Calculated properties

## GaInZnO$_{4}$ in R3m, point defect Al$_\text{Zn}$, ordered cell, q = +1, no phonon-electron scattering, n$_{def}$ = 1e20 cm⁻³, isotropic average
PBEsol (partly with r2SCAN force constants) + T-matrix and Boltzmann transport results
remark: the same calculation in r2SCAN missed its lab check on dopants that give free carriers; the defect's scattering is probably a little low; the real, disordered material conducts heat much less well
lattice thermal conductivity at 300 K (free paths limited by boundaries to 20 nm): 5.00 W/(m K)
lattice thermal conductivity at 300 K (free paths limited by boundaries to 100 nm): 8.75 W/(m K)
lattice thermal conductivity at 300 K (free paths limited by boundaries to 1000 nm): 15.0 W/(m K)